Computed values

| Crystal | Space group | Case | Method | Remark | Result |
|---|---|---|---|---|---|
| K2AcBiSe4 | P2/m, monoclinic | Sr replacing Ac, site fraction 1/4 | PBEsol | - | computed widest gap near the Fermi level 1.729 eV; computed gap between filled and empty levels 0.000 eV |
| La2Ir3PdAl4 | P-4m2, tetragonal | Pt replacing Pd, site fraction 1/4 | optB88-vdW | - | density of states within about 0.4 eV of the Fermi level 0.635 states/eV per atom |
| HfZr2STe5 | Cm, monoclinic | 2D slab, thickness 1 layer | HSE03 | - | work function 4.90 eV |
| PbCd2ZnSe4 (010) surface | Cm, monoclinic | 10.6 Å thick layer | r2SCAN | - | surface energy 0.20 J/m² |
| SrPdIn4 | P21/m | Ca substituting for Sr, 1 in 4 | SG4 | doubtful | density of states within about 0.4 eV of the Fermi level 0.399 states/eV per atom |
| Pb4Ti2ZrSnO12 | Fmm2, orthorhombic | - | PBEsol | - | mean electronic relative permittivity 6.538; long-wavelength refractive index (mean over directions) 2.557 |
| VMo4GeSi2 | I4/mcm | (101) surface, 6.5 Å film | PBEsol | - | surface energy 2.41 J/m² |
| Ta3Nb2CrC6 | P3m1 | Ni substituting for Cr, 1 in 4 | AM05 | - | density of states within about 0.4 eV of the Fermi level 0.420 states/eV per atom; spin polarisation near the Fermi level 0.24 %; largest spin moment on one atom 1.875 μB |
| Cr3W | C2/m | - | PBEsol | doubtful: it relaxed to a cell whose proportions differ from the given one's by over 8% | computed band gap 0.00 eV |
| CaV3O8 (110) surface | C2/m, monoclinic | 14.0 Å thick layer | vdW-DF2 | - | ionization energy 5.39 eV |
| Sc2GaAl2N5 | R-3m | neutral Sc-on-Al antisite, 40-atom cell, from the pure elements | PBEsol | - | formation energy -1.23 eV |
| Ba3Ti2MoO9 | P-3m1 | neutral Ba vacancy (site 1 of 2), 30-atom cell | r2SCAN+rVV10 | - | density of states within about 0.4 eV of the Fermi level 0.242 states/eV per atom |
| Tl3SeF | P21/m, monoclinic | - | PBEsol | - | formation energy -0.79 eV per atom |
| La2SbTe3 | P4/nmm, tetragonal | neutral Sb-on-Te antisite (site 2 of 3), calculated in a cell of 24 atoms | r2SCAN | - | density of states within about 0.4 eV of the Fermi level 0.306 states/eV per atom |
| Ca2MnV2O8 | C2/m | - | PBEsol | - | energy of mixing from Ca2V3O8 and Ca2Mn3O8 in the C2/m structure -16.81 meV/atom; Poisson's ratio (Hill average) 0.321; longitudinal speed of sound in a polycrystal 7.259 km/s; transverse speed of sound in a polycrystal 3.730 km/s; elastic Debye temperature 551.0 K |
| Ir3PtCu4 | C2/m | Au substituting for Cu (next to 6 Cu and 6 Ir), 1 in 16 | vdW-DF2 | - | density of states within about 0.4 eV of the Fermi level 1.089 states/eV per atom |
| Ca6Pt5Au | Immm | neutral Ca vacancy (next to 2 Au, 6 Ca and 6 Pt), 24-atom cell | PBEsol | - | density of states within about 0.4 eV of the Fermi level 0.329 states/eV per atom |
| Hf6C3N2O (100) surface | C2/m, monoclinic | 13.7 Å thick layer | PBEsol | - | work function 2.68 eV |
| In5Ga2AlN8 | P3m1, trigonal | neutral Ga-site vacancy (site 2 of 2), calculated in a cell of 48 atoms | r2SCAN | - | mean outward shift of the defect site's first shell of neighbours 0.457 Å; largest shift of a host atom 0.520 Å |
| Ca2Pt4Zn3Ga | P-4m2, tetragonal | neutral Ga-on-Pt antisite (site 1 of 3), calculated in a cell of 30 atoms | AM05 | - | density of states within about 0.4 eV of the Fermi level 0.378 states/eV per atom |
| Sc2RhPd | P4/mmm | - | v2-sregTM | - | density of states within about 0.2 eV of the Fermi level 0.545 states/eV per atom; mean Fermi velocity 5.343 10⁵ m/s |
| Mg4La2IrRh | Amm2 | - | HSE06 | - | computed band gap 0.00 eV |
| ZrTi2Ru3 | P4/mmm | (110) surface, 6.6 Å film | PBEsol | - | surface energy 2.59 J/m² |
| WMoS4 | P-6m2 | neutral S-on-W antisite, 24-atom cell, from the pure elements | rVV10 | - | formation energy 5.44 eV |
| CsAgTeCl6 (11-20) surface | P312, trigonal | 6.9 Å thick layer | HSE06 | - | electron affinity 4.00 eV |
| MgLaZn2In | I-4m2, tetragonal | neutral Zn-on-Mg antisite, calculated in a cell of 25 atoms | r2SCAN | - | density of states within about 0.4 eV of the Fermi level 0.490 states/eV per atom |
| potassium metaborate | R-3c, rhombohedral | neutral O-site vacancy (6-fold site), 48-atom cell, chemical potentials of the pure elements | LDA | doubtful: it includes the strain energy of another functional's geometry | formation energy 6.76 eV |
| NaBC | P-6m2, hexagonal | - | PET-OMAD-S (machine-learned potential) | - | shear modulus (Hill average) 90.54 GPa; Young's modulus (Hill average) 234.9 GPa; elastic constant C11 497.7 GPa; elastic constant C12 182.5 GPa; elastic constant C13 51.43 GPa; elastic constant C33 286.1 GPa |
| Sr2H2BrI | P4mm, tetragonal | neutral interstitial Br, 24-atom cell, chemical potentials of the pure elements | LDA | doubtful: it includes the strain energy of another functional's geometry | formation energy -0.38 eV |
| Zr2PtNi2 | P4/mbm | Au substituting for Pt, 1 in 6 | BEEF-vdW | - | density of states within about 0.4 eV of the Fermi level 0.717 states/eV per atom |
| Ag3In2GaSe6 | C2 | neutral In-on-Ag antisite (site 1 of 4), 24-atom cell | SCAN+rVV10 | - | computed widest gap near the Fermi level 0.404 eV; computed gap between filled and empty levels 0.404 eV |
| In4Ga2P5As | Cm, monoclinic | neutral P-site vacancy (site 5 of 5), 36-atom cell, chemical potentials of the pure elements | MACE-MPA-0+D3(BJ) (machine-learned potential) | - | formation energy 2.20 eV |